{"formula": "ordered PbSnS0.5Se1.5", "sg": "R-3m", "case": "Va_S[0] center, 32-atom cell, from the pure elements", "xc": "r2SCAN", "formation energy [eV]": 2.43}
{"formula": "AuSn2Sb", "sg": "R-3m", "case": "(10-10) surface, 6.1 Å film", "xc": "PBEsol", "surface energy [J/m²]": 0.54}
{"formula": "Y6GeTe3Se2", "sg": "C2/m", "case": "I_Te center (site 1 of 2), 1 in 9", "xc": "r2SCAN+SOC", "density of states within about 0.4 eV of the Fermi level [states/eV per atom]": 0.397}
{"formula": "molybdenum cobalt nickel silicide (MoCoNi2Si5)", "sg": "I-4m2", "case": "Ti_Mo center, 1 in 5", "xc": "HSE06", "density of states within about 0.4 eV of the Fermi level [states/eV per atom]": 0.271}
{"formula": "Ti-Rh-Sn compound TiRh2Sn", "sg": "I4/mmm", "xc": "SOGGA11", "remark": "doubtful: the average over energy may be far from the value at the Fermi level itself, and can even change the other way", "density of states within about 0.4 eV of the Fermi level [states/eV per atom]": 0.603}
{"formula": "IrIn3", "sg": "Cmcm", "case": "neutral In vacancy (3-fold site), 24-atom cell, In-rich", "xc": "HSE06", "remark": "doubtful: it includes the strain energy of another functional's geometry", "formation energy [eV]": 1.70}
{"formula": "In7GaP5As3", "sg": "P3m1", "xc": "HSE06", "calculated widest gap near the Fermi level [eV]": 0.867, "calculated gap between filled and empty levels [eV]": 0.867}
{"formula": "manganese nickel antimonide (MnNi5Sb)", "sg": "P4/mmm", "xc": "PBEsol+DMFT", "largest lasting moment of a d shell in the paramagnet [μB]": 3.497, "largest instantaneous moment of a d shell [μB]": 3.663}
{"formula": "Zn-Al compound Zn2Al3", "sg": "P-3m1", "xc": "r2SCAN+SOC", "density of states within about 0.4 eV of the Fermi level [states/eV per atom]": 0.340}
{"formula": "AsP3", "sg": "Cm", "case": "Sn_As center, 1 in 12", "xc": "HSE06+D3(BJ)", "substitution energy [eV]": 0.25}
{"formula": "barium iridium bismuth nitride (Ba2IrBiN)", "sg": "P4/mmm", "case": "Pt_Ir center, 1 in 6", "xc": "optB86b-vdW", "density of states within about 0.4 eV of the Fermi level [states/eV per atom]": 0.385}
{"formula": "barium ruthenium zinc oxide (Ba3Ru2ZnO9)", "sg": "P-3m1", "case": "Va_Ru[0] center, 30-atom cell", "xc": "r2SCAN-L", "density of states within about 0.4 eV of the Fermi level [states/eV per atom]": 0.677}
{"formula": "cesium molybdenum sulfide (CsMo3S3)", "sg": "P63/m", "case": "(0001)-oriented surface, 4.4 Å film", "xc": "HSE06", "electron affinity [eV]": 3.62}
{"formula": "SrHfB2C2", "sg": "P-3m1", "case": "(11-20)-oriented surface, 8.9 Å film", "xc": "LDA", "density of states within about 0.2 eV of the Fermi level [states/eV per atom]": 0.357}
{"formula": "Ba-Au-Cu compound Ba2AuCu", "sg": "Pmc21", "case": "Va_Cu[0] center, 32-atom cell, from the pure elements", "xc": "LDA", "remark": "doubtful: it includes the strain energy of another functional's geometry", "formation energy [eV]": 0.26}
{"formula": "Ca2ZnNBi", "sg": "P4/mmm", "xc": "PET-OMAD-S (machine-learned potential)", "shear modulus (Hill average) [GPa]": 51.80, "Young's modulus (Hill average) [GPa]": 123.2, "elastic constant C11 [GPa]": 134.6, "elastic constant C12 [GPa]": 23.32, "elastic constant C13 [GPa]": 32.58, "elastic constant C33 [GPa]": 149.8}
{"formula": "MoSSe", "sg": "Pmmn", "case": "2D form, 4 layers", "xc": "rVV10", "ionization potential [eV]": 5.28}
{"formula": "magnesium vanadium gallium carbide (MgV4GaC2)", "sg": "P-6m2", "case": "(11-20)-oriented surface, 7.3 Å film", "xc": "r2SCAN", "mean distance to the nearest neighbour [Å]": 2.163, "distance between the film's outermost nuclei [Å]": 6.158, "shortest distance between two atoms [Å]": 1.893}
{"formula": "Mg-Sc-Co compound Mg2Sc2Co", "sg": "I4/mmm", "xc": "PET-OMat-S (machine-learned potential)", "shear modulus (Hill average) [GPa]": 30.52, "Young's modulus (Hill average) [GPa]": 76.63, "elastic constant C11 [GPa]": 113.7, "elastic constant C12 [GPa]": 20.78, "elastic constant C13 [GPa]": 38.44, "elastic constant C33 [GPa]": 60.33}
{"formula": "Cr3Ir", "sg": "Pm-3n", "xc": "rev-vdW-DF2", "density of states within about 0.4 eV of the Fermi level [states/eV per atom]": 1.397}
{"formula": "tungsten nickel silicide (WNiSi)", "sg": "Pnma", "case": "(001)-oriented surface, 3.5 Å film", "xc": "BEEF-vdW", "density of states within about 0.2 eV of the Fermi level [states/eV per atom]": 0.734}
{"formula": "Ba6Se4S", "sg": "C2/m", "xc": "PET-OMAD-S (machine-learned potential)", "transverse speed of sound in a polycrystal [km/s]": 2.047, "elastic Debye temperature [K]": 202.8}
{"formula": "V4Rh", "sg": "C2/m", "case": "(001) surface, 15.7 Å film", "xc": "HISS", "work function [eV]": 3.93}
{"formula": "Zr-Mo compound ZrMo4", "case": "(100) surface slab, about 7 Å thick ({210} on the underlying cubic axes), with W for the outermost Mo", "xc": "r2SCAN", "density of states within about 0.2 eV of the Fermi level [states/eV per atom]": 0.809}
{"formula": "nickel selenite (NiSeO3)", "sg": "Pnma", "measured": "ordered moment 2.11 μB (perovskite, for Ni, 2.3 K, neutron powder diffraction)", "xc": "r2SCAN", "remark": "not the ground state", "largest spin moment on one atom [μB]": 1.704}
{"formula": "BaMnP2Se8", "sg": "P-3", "case": "(10-10)-oriented surface, 10.5 Å film", "xc": "EV93", "largest spin moment on one atom [μB]": 3.198}
{"formula": "Li2ZrO3", "sg": "Cmmm", "case": "(010) surface, 9.5 Å film", "xc": "vdW-DF-cx", "remark": "doubtful: it includes the strain energy of another functional's geometry", "surface energy [J/m²]": 0.79}
{"formula": "GaAlP2", "sg": "C2/m", "case": "Ge substituting for P (next to 2 Al, 1 Ga and 1 P), 1 in 16", "xc": "r2SCAN", "substitution energy [eV]": 1.71}
{"formula": "yttrium titanium oxide (Y3TiO6)", "sg": "R3", "xc": "r2SCAN", "highest zone-centre vibration of the computed cell [cm⁻¹]": 614.0, "largest spin moment on one atom [μB]": 0.727, "energy of mixing from Ti2O3 and Y2O3 in the R-3c structure [meV/atom]": 54.33}
{"formula": "Nb-Rh-In compound NbRh3In2", "sg": "P4/mmm", "xc": "r2SCAN", "elastic constant C33 [GPa]": 251.9, "elastic constant C44 [GPa]": 97.96, "Poisson's ratio (Hill average)": 0.329, "longitudinal speed of sound in a polycrystal [km/s]": 5.145, "transverse speed of sound in a polycrystal [km/s]": 2.600, "elastic Debye temperature [K]": 343.0}
{"formula": "ordered Cd0.25Zn0.5Hg0.25Se0.75Te0.25", "sg": "Cm", "xc": "PBEsol", "shear modulus (Hill average) [GPa]": 19.46, "Young's modulus (Hill average) [GPa]": 52.13, "highest zone-centre vibration of the computed cell [cm⁻¹]": 200.0, "energy of mixing from CdHg3Se3Te and CdZn3Se3Te in the R3m structure [meV/atom]": 5.254, "Poisson's ratio (Hill average)": 0.340, "longitudinal speed of sound in a polycrystal [km/s]": 3.571}
{"formula": "Ru-Ir compound RuIr", "sg": "I41/amd", "case": "Pt_Ir center, 1 in 16", "xc": "r2SCAN", "lattice constant a [Å]": 3.822, "lattice constant c [Å]": 7.639, "mean distance from the doped site to its 12 nearest neighbours [Å]": 2.718, "change in volume per atom [%]": 0.188}